Computed values

The (001) surface of K (space group Im-3m) (13.0 Å film) was studied in WC, where its work function Φ equals 2.13 eV. In the lab, K (bcc, Im-3m) shows a work function of 2.24 eV.
The (0001) surface of hexagonal diamond Sn (space group P63/mmc) (15.4 Å film, hydrogen-capped) was studied in LDA, where its work function Φ equals 4.66 eV.
Within GGA-PBE, a (11$\bar{2}$0)-oriented surface of AsGaInN (space group P3m1) (5.6 Å film) is found to have a mean nearest-neighbor separation of 2.170 Å, a vertical distance between the film's topmost and bottommost nuclei of 4.792 Å and a shortest nearest-neighbor distance of 1.913 Å.
A neutral Sb vacancy in Cd2Sb2Te5 (space group P-3m1) (36-atom cell, from the pure elements) was studied in PBEsol+D3(BJ) (remark: doubtful: it includes the strain energy of another functional's geometry), where its formation energy equals 2.14 eV.
GeSi$_{5}$ (space group P3m1) was studied in GGA-PBE, where its formation energy equals 0.02 eV atom⁻¹.
Within rSCAN, a neutral Ti vacancy in ordered Hf$_{0.5}$Ti$_{0.5}$Si (space group Pmc2$_{1}$) (32-atom cell) is found to have a mean density of states in a window of roughly ±0.4 eV centred on E$_{F}$ of 0.391 states/eV per atom.
Within GGA-PBE, Ga substituting for Pt (next to 1 Ge, 2 Ir, 2 Pt and 5 Si) in GeIrPt$_{3}$Si$_{3}$ (space group Pm) (8.33% Ga) is found to have a mean density of states in a window of roughly ±0.4 eV centred on E$_{F}$ of 0.274 states/eV per atom.
Within MACE-MPA-0 (machine-learned potential), Bi$_{3}$ClO$_{4}$PSb (space group Cm) is found to have a bulk modulus B of 32 GPa.
Mg substituting for Cu in AlCuSe$_{4}$Si (space group C2) (1 in 6) was studied in r²SCAN, where its substitution energy equals -2.06 eV.
Within GGA-PBE, C$_{3}$GeSi$_{4}$ (space group P$\bar{4}$3m) is found to have a V/N of 12.9 Å³/atom.
Ti substituting for V in VCoSi (space group F-43m) (12.5% Ti) was studied in revPBE, where its calculated widest gap in the density of states around E$_{F}$ equals 0.553 eV and its calculated energy of the lowest unoccupied state relative to the highest occupied state equals 0.000 eV.
ordered CuBr$_{0.25}$Cl$_{0.75}$ (space group P$\bar{4}$3m) was studied in PET-OMAD-S+D3(BJ) (machine-learned potential), where its formation energy equals -0.36 eV atom⁻¹.
A (001)-oriented surface of holmium monobismuthide (space group Fm$\bar{3}$m) (6.3 Å film) was studied in GGA-PBEsol, where its maximum local spin moment equals 3.611 Bohr magnetons.
Within LDA, a (100)-oriented surface of dicesium trisulfide (space group Cmc2$_{1}$) (11.4 Å film) is found to have a calculated band gap of 1.30 eV.
Within GGA-PBEsol, ilmenite-type MgSnO3 (space group R-3) is found to have an a-axis lattice constant of 5.280 Å, a cell length c of 14.11 Å, a density of 5.588 g/cm^3, a mean nearest-neighbor separation of 2.044 Å and a shortest nearest-neighbor distance of 2.040 Å. Experiment gives MgSnO3 (R-3) a = 5.25, c = 14.09 Å (ilmenite, X-ray diffraction).
Mg substituting for Mn in MnNi$_{6}$Pt (space group Fm$\bar{3}$m) (1 in 4) was studied in GGA-PBEsol, where its substitution energy equals -0.33 eV.
Within PET-OMat-S+D3(BJ) (machine-learned potential), a sheet of CrGeTe$_{3}$ (space group R$\bar{3}$) (1 layer) is found to have a formation energy of -0.08 eV atom⁻¹.
Al$_{3}$As$_{6}$Ga$_{2}$In (space group P1) was studied in PBE+D4 (remark: doubtful: it includes the strain energy of another functional's geometry), where its excess enthalpy over a mechanical mixture of Cm In$_{2}$GaAs$_{3}$ and Cm Al$_{2}$GaAs$_{3}$ equals 3.682 meV per atom.
CrN$_{6}$Ti$_{4}$W (space group C2/m) was studied in TPSS (remark: doubtful: it includes the strain energy of another functional's geometry), where its formation energy equals -1.29 eV atom⁻¹.
A (11$\bar{2}$0)-oriented surface of CNNbTa (space group P3m1) (6.0 Å film) was studied in GGA-PBEsol, where its surface energy equals 3.27 J/m^2.
A (001)-oriented surface of rock-salt aluminium arsenide (13.1 Å film) was studied in PET-OMAD-S (machine-learned potential), where its surface energy equals 0.49 J/m^2.
Neutral vanadium on the Nb site (site 4 of 4) in N$_{8}$Nb$_{4}$Ta$_{3}$V (space group Cm) (32-atom cell) was studied in r²SCAN, where its average outward movement of the atoms coordinating the defect site equals -0.032 Å and its maximum atomic displacement in the host lattice equals 0.045 Å.
Sr2GaSbO6 (space group I4/m) was studied in MACE-MPA-0+D3(BJ) (machine-learned potential), where its V/N equals 12.4 Å³/atom.
Within GGA-PBEsol, a (110)-oriented surface of CuNi$_{2}$Zn$_{3}$ (space group P4/mmm) (3.8 Å film) is found to have a mean nearest-neighbor separation of 2.430 Å, a vertical distance between the film's topmost and bottommost nuclei of 2.409 Å and a shortest nearest-neighbor distance of 2.401 Å.
Within PET-OMAD-S (machine-learned potential), ordered Sc$_{0.5}$In$_{0.5}$N (space group P3m1) is found to have a G$_{VRH}$ of 46.85 GPa, a Young's modulus (Voigt–Reuss–Hill average) of 126.4 GPa, a c$_{11}$ of 219.1 GPa, a c$_{12}$ of 120.9 GPa, a c$_{13}$ of 101.5 GPa and a c$_{33}$ of 180.6 GPa.
The (0001) surface of beta-Ge3N4 (space group P63/m) (7.8 Å film) was studied in GGA-PBE, where its electron affinity equals 5.23 eV.
Within HSEsol, zinc-blende InSb (space group F-43m) (remark: doubtful: the run may have ended in a false, metastable or unconverged electronic or spin state) is found to have a calculated energy of the lowest unoccupied state relative to the highest occupied state of 0.197 eV.
Within optB86b-vdW, a sheet of alpha-TiCl3 (space group R-3) (1 layer) is found to have a work function Φ of 5.35 eV.
Sn2Si3Ge (space group Cm) was studied in GGA-PBE, where its excess enthalpy over a mechanical mixture of C2/m SnSi$_{2}$ and C2/m SnGe$_{2}$ equals 8.787 meV per atom.
A sheet of In$_{2}$S$_{5}$Sb$_{6}$Se$_{6}$Te was studied in GGA-PBEsol (remark: doubtful), where its ionisation energy equals 5.36 eV.
Within MACE-MPA-0 (machine-learned potential), a (001)-oriented surface of tetragonal barium dioxide (space group I4/mmm) (6.9 Å film) is found to have a surface energy of 0.37 J/m^2.
A (001)-oriented surface of ordered Zr$_{0.5}$Ti$_{0.5}$Si$_{2}$ (space group P2/c) (4.3 Å film) was studied in vdW-DF-C09 (remark: doubtful: it includes the strain energy of another functional's geometry), where its surface energy equals 2.24 J/m^2.